Y3IrPtAl2Sn2 (space group Amm2) by r2SCAN meta-GGA => total DOS at the Fermi energy calculated with SOC 0.40 per eV per atom